Relaxed structures from a DFT study of these cases:
- a P vacancy with added H near the interface of Al2O3 on In-terminated InP(001)
- a P vacancy near the interface of Al2O3 on In-terminated InP(001)

They can include metastable forms and reference structures, such as a clean host or a free molecule. Learned potentials proposed many of the starting structures, and made any amorphous part.

A periodic cell (Al58H3In56O98P47), relaxed in r2SCAN:
262
Lattice="11.8136 0 0 0 11.8136 0 0.3338 0.4991 31.6408" pbc="T T T"
In 0.494 0.136 0.065
In 8.983 3.056 0.148
O 7.901 10.858 0.089
In 2.75 3.306 0.207
In 11.497 6.3 0.157
In 6.071 0.039 0.419
In 8.924 9.236 0.902
In 2.934 9.088 1.002
P 4.527 4.735 1.544
P 7.426 1.766 1.706
P 10.303 4.638 1.695
P 1.559 1.704 1.815
P 1.368 7.393 1.84
P 7.329 7.477 1.761
P 10.656 10.769 1.863
P 4.569 10.626 2.037
In 5.914 3.267 3.148
In 8.985 0.298 3.213
In 11.845 3.186 3.19
In 3.084 6.058 3.219
In 8.865 6.085 3.253
In 0.063 9.095 3.316
In 2.995 0.322 3.386
In 5.997 8.977 3.372
P 4.572 1.758 4.749
P 1.584 4.592 4.696
P 7.412 4.622 4.745
P 10.392 7.558 4.721
P 7.535 10.547 4.694
P 10.404 1.753 4.758
P 4.456 7.557 4.79
P 1.584 10.537 4.793
In 0.069 0.224 6.209
In 6.037 0.206 6.182
In 3.049 3.162 6.241
In 8.922 3.185 6.237
In 0.114 6.098 6.169
In 5.985 6.105 6.247
In 8.966 9.065 6.217
In 3.04 9.075 6.278
P 1.579 1.664 7.703
P 7.489 1.667 7.71
P 4.53 4.623 7.729
P 10.45 4.641 7.683
P 1.564 7.561 7.7
P 7.487 7.59 7.702
P 10.443 10.529 7.702
P 4.56 10.554 7.695
In 3.06 0.184 9.187
In 8.977 0.196 9.184
In 0.102 3.151 9.172
In 6.036 3.158 9.197
In 3.048 6.096 9.186
In 8.995 6.121 9.172
In 0.097 9.036 9.181
In 6.013 9.066 9.183
P 4.535 1.686 10.646
P 10.471 1.654 10.663
P 1.559 4.643 10.662
P 7.563 4.624 10.665
P 4.557 7.549 10.652
P 10.485 7.543 10.7
P 1.58 10.493 10.66
P 7.511 10.518 10.66
In 6.053 0.235 12.097
In 3.026 3.144 12.109
In 6.076 6.099 12.127
In 3.028 8.968 12.117
In 8.982 9.022 12.127
In 9.089 3.189 12.172
In 11.925 6.052 12.241
In 11.937 11.984 12.161
P 4.539 10.499 13.459
P 1.552 1.71 13.598
P 7.538 1.732 13.562
P 4.565 4.608 13.552
P 10.416 10.493 13.631
P 1.624 7.511 13.743
P 7.574 7.529 13.66
P 10.61 4.506 13.803
In 6.094 9.184 14.943
In 3.115 12.021 14.893
In 8.983 0.267 15.06
In 5.997 3.126 15.053
In 8.999 5.94 15.142
In 3.287 6.107 15.141
In 11.885 9.023 15.131
In 0.384 3.112 15.519
P 1.476 10.731 16.401
P 4.604 1.535 16.461
P 4.751 7.688 16.486
P 7.293 10.808 16.459
P 7.448 4.538 16.647
H 2.857 5.062 16.563
P 10.415 1.576 16.681
P 10.468 7.441 16.7
In 2.795 3.055 17.423
In 2.976 9.059 17.484
In 8.815 9.159 17.555
In 6.389 6.423 17.969
In 0.314 0.411 18.211
In 8.869 2.944 18.154
In 5.986 0.396 18.441
O 1.421 7.943 18.392
In 11.863 6.406 18.638
O 7.355 8.098 18.642
O 1.431 2.071 18.752
O 7.736 1.41 19.132
O 4.195 3.361 19.051
H 9.62 4.077 19.239
O 2.648 10.145 19.316
O 8.58 10.278 19.363
O 3.329 6.079 19.631
O 4.252 0.684 19.738
Al 1.263 9.057 19.747
O 0.606 4.69 19.823
O 5.59 10.254 19.796
Al 4.483 4.842 19.908
O 6.005 5.804 19.945
Al 7.103 9.315 19.923
O 11.345 9.335 19.985
Al 1.022 2.982 20.176
O 11.515 11.783 20.156
Al 10.04 10.7 20.34
Al 3.94 10.853 20.324
Al 4.244 2.265 20.666
O 11.551 6.945 20.692
Al 7.876 1.441 20.937
O 11.327 2.519 20.972
O 6.149 2.206 21.064
Al 3.004 6.831 21.124
O 2.144 8.332 21.11
O 2.466 2.965 21.201
O 9.454 0.484 21.331
Al 0.355 5.49 21.402
O 7.072 8.244 21.386
O 4.637 4.036 21.509
Al 6.103 6.719 21.512
Al 10.864 8.388 21.54
O 9.476 9.589 21.622
O 8.437 3.085 21.666
Al 11.297 0.848 21.821
O 3.124 10.649 21.99
Al 10.159 3.275 22.114
Al 6.583 3.697 22.072
O 2.018 5.657 22.096
O 4.449 6.932 22.13
O 7.206 11.979 22.109
O 4.167 1.213 22.298
O 10.826 4.9 22.401
O 1.165 0.913 22.548
O 6.815 5.451 22.536
Al 2.976 4.085 22.556
Al 2.078 9.269 22.635
O 9.769 7.425 22.662
Al 8.365 8.59 22.691
O 0.254 9.094 22.686
Al 5.843 1.097 22.765
Al 8.856 11.535 23.002
Al 2.781 12.147 22.979
O 10.75 11.491 23.233
O 10.889 2.29 23.405
O 6.385 2.696 23.526
O 1.521 3.738 23.746
Al 10.148 6.041 23.656
O 4.067 4.747 23.836
O 2.795 8.105 23.789
O 8.435 10.006 23.865
Al 0.966 2.048 23.951
Al 3.736 6.566 23.962
O 7.516 7.715 24.032
Al 11.691 10.254 23.996
O 8.706 1.145 24.128
Al 7.118 6.023 24.237
O 1.71 10.343 24.246
O 8.829 5.199 24.433
O 6.029 0.453 24.549
O 2.711 1.236 24.53
O 11.636 6.366 24.586
Al 7.199 1.767 24.768
Al 1.093 5.104 24.867
O 5.23 6.842 24.853
Al 10.19 1.633 25.069
Al 2.324 8.98 25.259
Al 8.092 8.964 25.296
O 11.981 1.432 25.396
Al 4.939 4.549 25.366
O 6.68 4.757 25.402
O 2.538 5.942 25.377
O 10.913 9.569 25.414
O 6.281 9.574 25.579
O 9.371 7.59 25.751
Al 8.414 4.131 25.884
Al 11.287 7.77 25.875
Al 3.619 1.386 26.048
O 10.115 3.317 25.955
Al 5.338 8.166 26.049
Al 5.999 11.256 26.021
O 4.532 2.956 26.108
O 7.716 2.502 26.228
O 0.963 4.271 26.443
O 1.169 8.314 26.386
O 3.659 8.742 26.365
O 9.649 0.463 26.454
O 4.489 11.8 26.723
O 8.518 9.723 26.901
Al 10.192 10.524 26.885
Al 0.684 0.972 26.979
O 4.434 5.313 27
Al 2.555 5.072 27.137
Al 11.328 3.582 27.228
O 11.029 6.524 27.188
Al 9.263 6.639 27.231
O 6.503 7.451 27.235
O 11.996 11.172 27.23
O 2.324 1.429 27.296
O 8.58 5.042 27.428
O 6.865 12.08 27.379
Al 8.353 1.283 27.562
Al 2.538 8.073 27.75
Al 4.759 3.629 27.876
O 11.472 1.986 28.029
O 1.868 6.411 28.101
Al 5.501 6.314 28.255
Al 7.604 8.854 28.257
O 3.016 3.776 28.358
O 10.759 9.418 28.41
Al 12.027 6.12 28.548
O 4.101 7.529 28.538
Al 5.337 12.142 28.52
O 4.836 2.053 28.597
O 6.106 4.612 28.631
O 6.036 9.68 28.625
O 8.516 2.665 28.737
O 8.791 7.468 28.657
O 11.615 4.417 28.812
Al 0.359 10.359 28.762
Al 3.018 1.903 28.925
Al 7.836 4.243 28.9
O 1.949 9.514 28.852
O 9.176 12.108 28.999
O 3.641 11.93 29.326
Al 10.615 1.214 29.408
Al 5.126 8.541 29.566
Al 9.97 8.393 29.672
O 11.423 7.097 29.8
O 8.431 9.534 29.764
O 6.08 7.081 29.92
O 11.754 11.704 29.892
Al 2.978 10.49 29.969
Al 8.016 11.206 29.98
O 6.416 12.024 30.005
O 1.701 2.141 30.135
Al 0.535 3.487 30.163
O 8.098 4.822 30.604
O 10.879 2.475 30.716
O 4.128 9.36 30.71
H 4.266 3.011 30.835
O 1.261 4.733 31.179
O 10.365 8.454 31.421
O 2.088 10.83 31.438
In 6.78 6.21 31.637

A periodic cell (Al58H3In56O98P47, charge -2), relaxed in r2SCAN:
262
Lattice="11.8136 0 0 0 11.8136 0 0.3338 0.4991 31.6408" pbc="T T T"
In 6.444 5.726 0.003
In 0.492 0.161 0.066
In 8.987 3.076 0.145
O 7.876 10.868 0.087
In 2.751 3.325 0.217
In 11.507 6.313 0.156
In 6.063 0.074 0.417
In 8.919 9.256 0.885
In 2.929 9.125 1.002
P 4.516 4.771 1.545
P 7.418 1.802 1.7
P 10.295 4.668 1.693
P 1.545 1.734 1.819
P 1.362 7.43 1.835
P 7.317 7.509 1.754
P 10.64 10.803 1.849
P 4.558 10.667 2.035
In 8.978 0.336 3.214
In 11.837 3.225 3.2
In 5.908 3.307 3.151
In 3.076 6.103 3.225
In 8.857 6.125 3.253
In 0.052 9.138 3.311
In 2.985 0.361 3.396
In 5.99 9.018 3.374
P 4.56 1.807 4.743
P 1.569 4.647 4.693
P 7.398 4.67 4.739
P 10.375 7.611 4.71
P 7.521 10.596 4.687
P 10.386 1.799 4.757
P 4.44 7.608 4.787
P 1.564 10.581 4.789
In 6.029 0.262 6.191
In 11.869 0.275 6.22
In 3.042 3.222 6.242
In 8.907 3.24 6.249
In 0.093 6.157 6.177
In 8.953 9.12 6.224
In 5.97 6.155 6.255
In 3.019 9.125 6.291
P 1.559 1.739 7.685
P 7.469 1.73 7.711
P 4.518 4.675 7.731
P 10.422 4.713 7.678
P 1.534 7.62 7.703
P 7.466 7.65 7.689
P 4.535 10.621 7.68
P 10.421 10.592 7.7
In 3.051 0.277 9.185
In 8.968 0.272 9.206
In 6.024 3.219 9.234
In 11.899 3.228 9.176
In 3.019 6.144 9.196
In 8.962 6.189 9.195
In 5.99 9.132 9.178
In 11.879 9.101 9.207
P 4.525 7.617 10.617
P 1.544 10.616 10.62
P 7.476 10.596 10.633
P 4.515 1.754 10.667
P 10.448 1.759 10.656
P 1.545 4.689 10.669
P 7.54 4.692 10.687
P 10.442 7.611 10.706
In 6.053 0.306 12.133
In 6.013 6.165 12.14
In 3.001 9.088 12.054
In 8.925 9.108 12.14
In 11.933 0.302 12.177
In 2.989 3.188 12.176
In 9.104 3.292 12.238
In 11.894 6.102 12.256
P 4.532 10.544 13.438
P 7.523 1.825 13.574
P 4.506 4.693 13.587
P 7.496 7.603 13.629
P 1.557 7.691 13.609
P 10.338 10.666 13.551
P 1.522 1.791 13.691
P 10.643 4.565 13.869
In 3.108 12.031 14.915
In 11.717 9.115 15.021
In 6.008 9.199 15
In 8.999 0.414 15.136
In 5.996 3.231 15.087
In 9.035 6.117 15.123
In 3.115 6.241 15.055
In 0.376 3.075 15.85
H 2.118 5.494 16.312
P 1.493 10.62 16.325
P 4.699 1.499 16.422
P 7.272 10.846 16.433
P 4.665 7.651 16.511
P 7.554 4.566 16.613
P 10.442 7.626 16.616
P 10.537 1.379 16.885
In 2.839 2.807 17.501
In 8.78 9.207 17.517
In 2.816 8.904 17.606
In 0.386 5.598 17.761
In 6.401 6.392 17.916
In 8.966 2.884 18.14
O 1.325 7.598 18.311
In 6.03 0.37 18.399
O 7.324 8.082 18.597
In 0.958 11.66 18.598
O 1.57 1.793 18.923
O 7.742 1.382 19.141
O 4.251 3.272 19.085
O 2.625 10.3 19.2
H 9.518 4.008 19.34
O 8.521 10.241 19.408
O 3.439 6.025 19.597
O 4.337 0.642 19.749
Al 0.76 8.184 19.817
O 5.543 10.135 19.821
O 0.732 4.514 19.872
Al 4.566 4.77 19.89
O 6.082 5.74 19.927
O 11.108 9.149 19.946
Al 7.066 9.255 19.901
Al 1.094 2.834 20.242
Al 10.002 10.628 20.339
Al 3.939 10.808 20.279
O 11.582 11.562 20.299
Al 4.295 2.199 20.691
Al 7.906 1.39 20.93
O 11.72 6.997 20.863
O 11.367 2.387 20.998
O 2.177 8.281 20.959
O 6.182 2.146 21.105
Al 3.08 6.788 21.071
O 9.483 0.443 21.324
O 2.549 2.861 21.273
Al 0.438 5.426 21.313
O 7.096 8.196 21.386
O 4.704 4.008 21.517
Al 6.148 6.662 21.477
Al 10.775 8.369 21.623
O 8.468 3.034 21.686
O 9.447 9.64 21.742
Al 11.323 0.736 21.819
O 3.114 10.609 21.949
Al 10.206 3.215 22.081
Al 6.627 3.65 22.072
O 2.106 5.621 22.072
O 4.501 6.919 22.111
O 7.242 11.929 22.127
O 4.207 1.121 22.33
O 10.868 4.863 22.319
Al 3.03 4.051 22.549
O 6.87 5.415 22.528
Al 2.064 9.227 22.492
O 1.175 0.862 22.583
O 9.699 7.382 22.674
Al 8.306 8.586 22.73
O 0.247 9.104 22.66
Al 5.883 1.057 22.767
Al 8.875 11.473 22.995
Al 2.794 12.083 22.999
O 10.755 11.496 23.297
O 10.91 2.324 23.451
O 6.415 2.673 23.54
Al 10.195 5.967 23.577
O 1.546 3.726 23.743
O 2.769 8.08 23.704
O 4.09 4.739 23.828
Al 0.977 2.038 23.942
Al 3.729 6.55 23.891
O 8.399 9.985 23.925
Al 11.73 10.255 23.995
O 8.731 1.107 24.135
O 7.471 7.692 24.071
Al 7.215 5.972 24.203
O 1.737 10.344 24.217
O 8.886 5.165 24.422
O 2.733 1.23 24.536
O 6.059 0.434 24.57
O 11.634 6.342 24.562
Al 7.234 1.744 24.765
Al 1.106 5.085 24.846
O 5.163 6.797 24.888
Al 10.214 1.615 25.054
Al 2.326 8.95 25.185
Al 8.069 8.944 25.333
O 12.003 1.434 25.407
Al 4.956 4.656 25.37
O 6.716 4.782 25.412
O 2.541 5.931 25.364
O 10.925 9.557 25.403
O 6.264 9.565 25.616
O 9.355 7.594 25.77
Al 11.281 7.755 25.845
Al 8.439 4.117 25.892
Al 3.64 1.429 26.038
O 10.121 3.299 25.981
Al 5.323 8.142 26.041
Al 6.008 11.256 26.039
O 4.532 3.022 26.11
O 7.723 2.495 26.231
O 1.173 8.302 26.337
O 3.647 8.748 26.323
O 0.966 4.279 26.441
O 9.665 0.459 26.471
O 4.509 11.844 26.741
O 8.522 9.725 26.921
Al 10.202 10.518 26.868
Al 0.706 0.973 26.981
O 4.433 5.354 27.032
Al 2.554 5.089 27.122
Al 11.345 3.576 27.226
O 11.033 6.533 27.183
Al 9.267 6.643 27.242
O 6.502 7.463 27.247
O 12.01 11.173 27.225
O 2.341 1.452 27.296
O 8.592 5.044 27.433
O 6.879 12.079 27.402
Al 8.365 1.288 27.564
Al 2.535 8.096 27.711
Al 4.758 3.66 27.868
O 11.495 1.988 28.041
O 1.872 6.433 28.09
Al 5.495 6.335 28.268
Al 7.612 8.858 28.271
O 3.013 3.802 28.362
O 10.768 9.423 28.41
Al 12.034 6.131 28.538
O 4.099 7.576 28.522
Al 5.339 12.183 28.517
O 4.84 2.089 28.605
O 6.111 4.633 28.636
O 8.516 2.675 28.744
O 8.794 7.469 28.674
O 6.062 9.695 28.664
O 11.624 4.427 28.807
O 1.954 9.533 28.837
Al 0.361 10.371 28.759
Al 3.022 1.932 28.922
Al 7.837 4.254 28.899
O 9.174 12.124 29.019
O 3.645 11.956 29.329
Al 10.62 1.223 29.409
Al 5.12 8.563 29.571
Al 9.981 8.402 29.675
O 11.425 7.099 29.798
O 8.449 9.545 29.778
O 6.053 7.091 29.934
O 11.759 11.714 29.892
Al 2.976 10.513 29.959
Al 7.998 11.215 29.975
O 6.408 12.055 30.007
O 1.71 2.16 30.141
Al 0.542 3.503 30.159
O 8.098 4.842 30.603
O 10.886 2.489 30.716
O 4.121 9.383 30.711
H 4.271 3.023 30.855
O 1.263 4.752 31.176
O 10.382 8.473 31.421
O 2.083 10.855 31.427

A periodic cell (Al58H3In56O98P47), relaxed in r2SCAN:
262
Lattice="11.8136 0 0 0 11.8136 0 0.3338 0.4991 31.6408" pbc="T T T"
In 6.446 5.723 0.006
In 0.506 0.146 0.076
In 8.977 3.06 0.147
O 7.873 10.862 0.122
In 2.752 3.316 0.233
In 11.505 6.293 0.171
In 6.045 0.056 0.428
In 8.907 9.233 0.899
In 2.919 9.091 0.994
P 4.494 4.781 1.539
P 7.384 1.802 1.692
P 10.26 4.663 1.694
P 1.517 1.735 1.824
P 1.332 7.426 1.843
P 7.281 7.507 1.756
P 10.62 10.8 1.844
P 4.517 10.661 2.03
In 5.862 3.298 3.132
In 8.933 0.324 3.183
In 11.784 3.215 3.183
In 3.03 6.087 3.213
In 8.811 6.113 3.242
In 11.826 9.131 3.302
In 2.939 0.345 3.385
In 5.939 9.01 3.358
P 4.498 1.809 4.73
P 10.319 1.8 4.735
P 1.498 4.646 4.677
P 7.336 4.669 4.726
P 10.315 7.611 4.697
P 7.461 10.599 4.664
P 4.375 7.609 4.769
P 1.504 10.583 4.785
In 11.832 6.15 6.149
In 5.954 0.252 6.152
In 11.788 0.276 6.179
In 2.953 3.211 6.204
In 8.831 3.23 6.215
In 5.891 6.15 6.216
In 8.876 9.116 6.184
In 2.95 9.116 6.26
P 1.466 1.737 7.663
P 7.378 1.731 7.68
P 4.407 4.687 7.687
P 10.331 4.714 7.657
P 1.445 7.63 7.68
P 7.365 7.664 7.653
P 4.453 10.618 7.656
P 10.323 10.608 7.662
In 2.945 0.256 9.129
In 5.888 3.207 9.145
In 11.793 3.219 9.13
In 2.926 6.158 9.149
In 8.848 6.196 9.125
In 5.894 9.13 9.147
In 11.776 9.122 9.137
In 8.851 0.257 9.157
P 4.421 1.72 10.61
P 10.325 1.749 10.617
P 1.44 4.699 10.621
P 7.351 4.728 10.592
P 4.406 7.638 10.606
P 10.29 7.674 10.624
P 1.437 10.609 10.598
P 7.357 10.604 10.624
In 2.925 3.191 12.048
In 2.896 9.102 12.042
In 11.771 0.246 12.109
In 5.91 0.278 12.117
In 8.829 3.251 12.051
In 5.892 6.195 12.11
In 11.769 6.19 12.08
In 8.801 9.132 12.123
P 7.381 1.807 13.546
P 4.41 4.646 13.532
P 10.271 4.742 13.546
P 4.374 10.564 13.489
P 1.457 1.754 13.552
P 7.36 7.635 13.625
P 1.376 7.714 13.566
P 10.228 10.65 13.58
In 2.762 6.025 14.855
In 11.686 3.189 14.967
In 5.841 9.159 15.017
In 2.928 12.034 14.963
In 8.906 0.461 15.112
In 5.899 3.231 15.064
In 8.877 6.185 15.149
In 11.547 9.054 15.062
H 1.364 4.727 15.254
P 4.576 1.502 16.422
P 4.424 7.433 16.434
P 1.322 10.624 16.374
P 7.201 10.834 16.441
P 7.433 4.578 16.612
P 10.563 1.649 16.674
P 10.428 7.49 16.699
In 2.815 8.979 17.528
In 8.764 9.162 17.481
In 3.073 2.94 17.737
In 6.316 6.422 17.922
In 8.932 2.958 18.11
In 1.919 5.45 18.301
In 6.059 0.368 18.448
O 1.474 7.51 18.366
O 7.219 8.138 18.545
In 1.09 11.698 18.663
O 1.603 1.895 18.884
O 7.788 1.401 19.142
O 4.533 3.275 19.213
O 2.732 10.322 19.167
H 9.498 4.035 19.339
O 8.605 10.21 19.373
O 3.474 5.937 19.735
O 4.354 0.683 19.774
Al 0.816 8.152 19.835
O 5.628 10.223 19.84
O 0.821 4.547 19.949
O 11.219 9.17 19.948
Al 7.12 9.282 19.903
O 6.133 5.825 19.979
Al 4.734 4.759 20.059
Al 1.154 2.836 20.301
Al 10.074 10.636 20.331
Al 4.004 10.835 20.305
O 11.642 11.614 20.287
Al 4.411 2.191 20.797
O 11.787 7.003 20.899
Al 7.969 1.399 20.951
O 11.42 2.427 21.02
O 2.249 8.284 20.961
O 6.264 2.148 21.171
Al 3.134 6.807 21.208
O 9.545 0.454 21.316
O 2.642 2.888 21.279
Al 0.468 5.444 21.412
O 7.17 8.236 21.385
O 4.79 3.997 21.649
Al 6.245 6.705 21.551
Al 10.844 8.386 21.642
O 8.53 3.041 21.729
O 9.52 9.647 21.722
Al 11.376 0.763 21.848
O 3.161 10.618 21.938
Al 10.258 3.228 22.134
O 2.15 5.624 22.139
O 7.315 11.924 22.144
Al 6.733 3.645 22.172
O 4.585 6.911 22.152
O 4.284 1.096 22.379
O 10.897 4.877 22.376
Al 2.121 9.242 22.506
O 1.247 0.89 22.579
Al 3.081 4.047 22.626
O 6.933 5.427 22.578
O 9.766 7.403 22.682
Al 8.383 8.61 22.739
O 0.315 9.114 22.673
Al 5.964 1.032 22.835
Al 8.944 11.489 23.013
Al 2.843 12.067 23.04
O 10.823 11.494 23.28
O 10.974 2.303 23.464
O 6.478 2.656 23.613
Al 10.207 6.002 23.635
O 2.832 8.083 23.703
O 1.592 3.726 23.77
O 4.131 4.737 23.909
O 8.484 9.999 23.928
Al 1.036 2.031 23.979
Al 3.784 6.549 24.011
Al 11.788 10.265 24.012
O 7.541 7.719 24.06
O 8.798 1.113 24.155
O 1.814 10.366 24.199
Al 7.191 6.021 24.278
O 8.901 5.198 24.465
O 6.136 0.408 24.605
O 2.778 1.229 24.562
O 11.679 6.356 24.577
Al 7.305 1.717 24.831
Al 1.145 5.104 24.876
O 5.277 6.845 24.884
Al 10.265 1.628 25.098
Al 2.387 8.965 25.187
Al 8.13 8.961 25.34
O 12.052 1.422 25.43
Al 5.024 4.523 25.41
O 6.755 4.763 25.446
O 2.571 5.974 25.386
O 10.98 9.575 25.413
O 6.333 9.569 25.624
O 9.413 7.606 25.774
Al 8.489 4.128 25.914
Al 11.333 7.773 25.864
O 10.182 3.319 25.98
Al 3.67 1.387 26.085
Al 5.386 8.164 26.074
Al 6.06 11.242 26.083
O 4.597 2.946 26.155
O 7.792 2.501 26.272
O 1.228 8.322 26.332
O 3.703 8.758 26.316
O 9.707 0.472 26.502
O 1.023 4.283 26.458
O 4.545 11.807 26.767
O 8.57 9.736 26.931
Al 10.247 10.528 26.895
Al 0.736 0.978 27.02
O 4.478 5.315 27.012
Al 11.39 3.595 27.248
Al 2.602 5.091 27.155
O 11.085 6.547 27.194
O 6.568 7.451 27.249
O 12.049 11.174 27.243
O 2.374 1.445 27.331
Al 9.317 6.653 27.252
O 6.915 12.096 27.425
O 8.646 5.051 27.452
Al 8.406 1.293 27.609
Al 2.577 8.103 27.71
Al 4.798 3.641 27.912
O 11.521 2.003 28.058
O 1.913 6.443 28.099
Al 5.549 6.325 28.258
Al 7.656 8.863 28.282
O 3.057 3.803 28.389
O 10.801 9.431 28.429
O 4.152 7.565 28.488
Al 5.366 12.168 28.547
O 4.871 2.075 28.648
O 6.153 4.624 28.638
Al 12.077 6.148 28.561
O 6.086 9.686 28.642
O 8.838 7.478 28.68
O 8.572 2.685 28.781
O 11.661 4.444 28.823
O 1.992 9.529 28.832
Al 0.398 10.373 28.78
Al 7.882 4.263 28.916
Al 3.053 1.927 28.964
O 9.2 12.128 29.05
Al 10.642 1.238 29.429
O 3.671 11.95 29.356
Al 5.151 8.553 29.563
Al 10.013 8.405 29.694
O 11.473 7.127 29.811
O 8.473 9.55 29.792
O 6.086 7.085 29.925
O 11.784 11.725 29.897
Al 3.004 10.5 29.967
Al 8.028 11.218 30.008
O 6.429 12.032 30.023
O 1.726 2.169 30.159
Al 0.554 3.508 30.184
O 8.113 4.853 30.617
O 10.901 2.498 30.735
O 4.144 9.36 30.709
H 4.275 2.982 30.895
O 1.269 4.76 31.199
O 10.368 8.44 31.448
O 2.082 10.828 31.419
